{"compound": "hydroxylated α-quartz SiO2(0001) surface with a geminal silanol density of 9.7 OH/nm²", "system": "etch step (*O)2Si(OH)2 + HCl(g) → (*O)2SiCl(OH) + H2O(g) (HCl replacing OH), 1.44 nm² cell", "method": "r²SCAN+rVV10", "remark": "the saddle may be that of another motion", "zero-point correction to the activation barrier from the adsorbed state [eV]": 0.11, "change in zero-point energy from the separated reactants to the transition state [eV]": 0.16}
{"compound": "Si0.5Ge0.5(100)(2×1) with two H per dimer (one on each atom)", "system": "etch step (*Si)GeH3 → *SiH + GeH2(g) (GeH2 leaving; once the site has reacted with 2 H2), at the Ge that starts bonded to H at 1.53, H at 1.53, H at 1.54 and Si at 2.39 Å, whose 1.53 Å bond breaks, whose 2.39 Å bond breaks, 1.22 nm² cell", "method": "r²SCAN+rVV10", "remark": "one random arrangement of the alloy; the saddle covers only part of the step", "zero-point correction to the activation barrier [eV]": -0.07}
{"compound": "clean Ge(111)-2×2 adatom surface", "system": "reaction Si2H6(g) → Si2H5* + H* (dissociative adsorption; Si2H5 goes to the Ge rest atom and H to the Ge adatom) at an adatom and the nearest rest atom (bare Ge and bare Ge), 1.66 nm² cell", "method": "r²SCAN+rVV10", "zero-point energy correction to the activation energy from the adsorbed state [eV]": -0.05, "ZPE contribution to the saddle-point energy relative to the separated reactants [eV]": -0.04, "ΔZPE_ads before reaction [eV]": 0.01, "ZPE contribution to the overall reaction energy, from the separated reactants to the product [eV]": 0.01}
{"compound": "2×1-reconstructed clean Si(001) surface at +3.0% biaxial in-plane strain", "system": "reaction Si2H6(g) → SiH3* + SiH3* (dissociative adsorption; the two halves go to facing atoms of two dimer rows) at whichever two nearby dimer atoms give the lowest path (bare Si and bare Si), 2.51 nm² cell", "method": "r²SCAN+rVV10", "remark": "a bare dimer is flat rather than buckled in some state; on this stretched face a flat dimer may be lower", "zero-point energy correction to the activation energy from the adsorbed state [eV]": -0.02, "ZPE contribution to the saddle-point energy relative to the separated reactants [eV]": 0.00, "ΔZPE_ads before reaction [eV]": 0.02, "ZPE contribution to the overall reaction energy, from the separated reactants to the product [eV]": 0.05}
{"compound": "hydroxylated β-Ga2O3(010), with 5.8 terminal OH and 5.8 bridging OH per nm²", "system": "reaction OH* + aniline → NHPh* + H2O (surface group's replacement), 1.37 nm² cell", "method": "r²SCAN+rVV10", "zero-point energy correction to the activation energy from the adsorbed state [eV]": -0.15, "ZPE contribution to the saddle-point energy relative to the separated reactants [eV]": -0.09, "ΔZPE_ads before reaction [eV]": 0.06, "zero-point energy correction to the reaction energy from the separated reactants to the separated products [eV]": -0.10}
{"compound": "amorphous HfO2 with 6.7 F per nm²", "system": "ligand transfer F* + SiBr4 → Br* + SiFBr3, which hands Br to a top Hf atom (originally bonded to 5 F and 1 O), 1.19 nm² cell", "method": "r²SCAN+rVV10", "remark": "one patch of a glass that a learned potential made; the surface is metastable, as it has a lower form", "zero-point correction to the activation barrier from the adsorbed state [eV]": 0.00, "change in zero-point energy from the separated reactants to the transition state [eV]": 0.01, "zero-point energy correction to the pre-reaction adsorption energy [eV]": 0.01, "zero-point energy correction to the reaction energy, from separated reactants to separated products [eV]": 0.01}
{"compound": "(0001)-oriented β-Si3N4 covered by NH2 and NH species at respective areal densities of 6.0 and 6.0 per nm²", "system": "etch step (*N)2(*NH)Ge(NH2) + HF(g) + H2O(g) → (*N)2(*NH)GeF + H2O(g) + NH3(g) (HF replacing NH2, with H2O as the proton's relay; Ge in place of the reacting Si atom), 1.50 nm² cell", "method": "r²SCAN+rVV10", "ZPE correction to the activation energy from the adsorbed state [eV]": 0.06, "vibrational zero-point correction to the saddle-point energy relative to the infinitely separated reactants [eV]": 0.25, "ΔE_ZPE (coadsorption of both molecules, before reaction) [eV]": 0.19, "zero-point energy correction to the reaction energy from separated reactants to separated products [eV]": 0.03}
{"compound": "4H-SiC(0001), with one H on each top Si atom", "system": "reaction Si-H* + HfCl4 → Si-HfCl3* + HCl (ligand exchange on a hydrogen-ended surface), 0.98 nm² cell", "method": "r²SCAN+rVV10", "remark": "on the hexagonally stacked one of this polytype's two terraces", "zero-point energy correction to the activation energy from the adsorbed state [eV]": -0.05, "ZPE contribution to the saddle-point energy relative to the separated reactants [eV]": -0.04, "ΔZPE_ads before reaction [eV]": 0.01, "zero-point energy correction to the reaction energy from the separated reactants to the separated products [eV]": -0.07}